According to DFT-HSE06, KRbCrF6 (F-43m) has a magnetic moment of 0.22 μB/atom.

At the AM05 level, corundum-type V₂O₃ (R3̄c) shows a magnetic moment of 0.44 μB/atom.

At the DFT-PBE level, a (112̄0)-oriented FeCoNi surface (P3m1) (6.3 Å thick layer) shows a magnetic moment of 1.74 μB/atom.

At the DFT-r2SCAN level, a (100)-oriented MnGaGe surface (P4/nmm) (5.9 Å thick layer) shows a magnetic moment of 1.12 μB/atom.

At the DFT-PBE level, a (001)-oriented fcc Ni surface (10.6 Å thick layer) (remark: doubtful) shows a magnetic moment of 0.66 μB/atom.

At the DFT-PBEsol level, a (100)-oriented NbTiO₄ surface (I4̄m2) (5.9 Å thick layer) shows a magnetic moment of 0.01 μB/atom.

At the r²SCAN+rVV10 level, V₃MoO₆ (R3) (remark: doubtful: the run may have ended in a false, metastable or unconverged electronic or spin state) shows a magnetic moment of 0.63 μB/atom.

At the DFT (LDA) level, a (001)-cut slab of Pt₂Ni₃Cu (thickness ≈ 12 Å, indexed as {101} in the underlying tetragonal cell, Co substituted for the outermost Ni) shows a magnetic moment of 0.55 μB/atom.